SnS (Pnma), (010) surface, 8.1 Å film
functional: SCAN
E_vac − E_CBM: 4.00 eV
observed: SnS (Pnma): electron affinity 3.65 eV (single crystal, 300 K, XPS and IPES)

TiSnF8 (Cmmm), Pb substituting for Ti, 1 in 4
functional: PET-OMat-S+D3(BJ) (machine-learned potential)
ΔE_sub: 7.28 eV

LaNiBN (P4/nmm), (001) surface, 7.5 Å film
functional: PBE
average nearest-neighbor distance: 1.926 angstrom
height difference between the highest and lowest nuclei in the film: 5.076 angstrom
min. internuclear distance: 1.444 angstrom

chalcopyrite copper thiogallate (I4̄2d), (110)-oriented surface, 5.6 Å thick film
functional: r²SCAN
calculated energy gap: 1.22 eV
observed: bulk CuGaS2 (I-42d): band gap 2.49 eV

PdNiSi₂ (P2₁/m), Au-for-Pd substitution, sublattice concentration 1/8
functional: PBE
electronic density of states near the Fermi level (within about 0.4 eV): 0.337 states/eV per atom

LaScSi (I4/mmm), (100)-oriented surface, 6.5 Å thick film
functional: PBE
E_surf: 1.17 J m-2

SiGe₅N₈ (R3̄m)
functional: PBEsol
effective mass of electrons: 0.40 m_0

zinc-blende CdTe (F-43m), (110) surface, 6.8 Å film
functional: revPBE+D3
remark: doubtful: it includes the strain energy of another functional's geometry
E_surf: 0.45 J m-2

Pt₂AgZn (P4/mmm), Au-for-Ag substitution, sublattice concentration 1/8
functional: optB86b-vdW
remark: doubtful: it includes the strain energy of another functional's geometry
ΔE_sub: 0.01 eV

MgPb₃I₈ (P2/m), nanosheet, 1-layer
functional: HSE06@PBE
calculated minimum direct band gap: 3.406 eV

β-Sn (I41/amd), (001) surface, 4.0 Å film
functional: r²SCAN
remark: doubtful
electronic density of states near the Fermi level (within about 0.2 eV): 0.590 states/eV per atom

TiNb₃Li₄ (Im3̄m)
functional: PBE
remark: doubtful: it includes the strain energy of another functional's geometry
energy relative to the composition-weighted average of NbLi and TiLi in their Pm3̄m forms: -13.39 meV per atom

LiFeSSe (P3m1), (112̄0)-oriented surface, 7.0 Å thick film
functional: r²SCAN
remark: doubtful
calculated energy gap: 0.00 eV

Zr₃Ag₃In₂ (Pmm2)
functional: PBEsol
electronic density of states near the Fermi level (within about 0.4 eV): 0.846 states/eV per atom

Zn₃In₂O₆ (R3m)
functional: AM05
calculated widest DOS gap near the Fermi level EF: 0.766 eV
calculated electronic gap between occupied and empty levels: 0.766 eV
observed: Zn3In2O6 (lamellar, wurtzite-type ZnO slabs interspersed with InO3 lamella, R-3m): band gap 2.6 eV

SiGe (P3m1)
functional: PBE0
calculated widest DOS gap near the Fermi level EF: 2.088 eV
calculated electronic gap between occupied and empty levels: 2.088 eV
observed: Si0.5Ge0.5 (alloy, amorphous): optical gap 1.43 eV (film, hydrogenated a-Si,Ge:H, about 50 at.% Ge, magnetron sputtered, Tauc plot)

CaSb2 (P21/m), (010) surface, 10.7 Å film
functional: WC
electronic density of states near the Fermi level (within about 0.2 eV): 0.538 states/eV per atom

Pt₃Zn₃Sn₂ (Pmm2), Al-for-Zn substitution (site 1 of 2), x_Al = 16.7%
functional: r²SCAN
cell parameter a: 4.749 angstrom
cell length b: 6.177 angstrom
unit-cell edge length c: 4.585 angstrom
average bond length at the dopant site (12 nearest neighbors): 2.896 angstrom
atomic volume change ΔΩ/Ω0: 0.777 %

WTeMoO₉ (Amm2)
functional: PBE
remark: doubtful
hole effective mass mh* harmonically averaged over directions: 1.541 m_0

Cs₂SnBr₂I₄ (Imm2), (110)-oriented surface, 19.8 Å thick film
functional: PBEsol
ionization potential (IP): 5.66 eV

Pt₂GeSi (Pmma), (100)-oriented surface, 7.3 Å thick film
functional: PBEsol
E_surf: 0.85 J m-2

Li₂TaNbO₆ (R3)
functional: PBE0@PBE
calculated energy gap: 6.15 eV

CdZn₄S₅ (R3m)
functional: PBEsol
effective mass of electrons: 0.16 m_0

Ga₃AlAs₂P₂ (P1), Pb-for-Ga substitution (site 3 of 3), sublattice concentration 1/12
functional: PBEsol
remark: doubtful: the moment doesn't fit the electron count, so bands are partly filled on this k-mesh
total magnetic moment per cell: 0.552 Bohr magnetons
largest local spin magnetic moment μ_spin: 0.049 Bohr magnetons